Nb2Ta5C7 (space group R-3m), B replacing C (site 2 of 4), 14.3% B doping; hybrid DFT (HSE06); mean density of states in a window of roughly ±0.4 eV centred on E_F: 0.271 states/eV per atom
PtCo2Fe (space group P4mm), neutral interstitial C, simulation box of 32 atoms; DFT (r2SCAN); mean density of states in a window of roughly ±0.4 eV centred on E_F: 0.754 states/eV per atom; electron spin polarization in an energy window around E_F: -62.33 %; M_tot per cell: 53.9 μB; maximum local spin moment: 3.021 μB
SrPtAuIn (space group R3m), Zn substituting for In, 1 in 8; DFT (PBEsol) (remark: doubtful: the average over energy may be far from the value at the Fermi level itself, and can even change the other way); mean density of states in a window of roughly ±0.4 eV centred on E_F: 0.395 states/eV per atom
GaRh2Hf (space group P4/mmm); BEEF-vdW; mean density of states in a window of roughly ±0.4 eV centred on E_F: 0.506 states/eV per atom